1. Zn/W co-doped tetragonal Hf0.5Zr0.5O2 (P42/nmc) with 6.25% Zn and 6.25% W on the cation sites, relaxed lattice parameters and positions (zero stress), one Hf14Zr14Zn2W2O64 SQS, no configurational averaging: r²SCAN+rVV10 (remark: the tetragonal cell is distorted, and is tetragonal only on average) effective CN of Zn 4.2, mean bond length around Zn 2.013 Å, effective CN of Hf 6.2, mean bond length around Hf 2.120 Å, effective CN of Zr 6.3, mean bond length around Zr 2.133 Å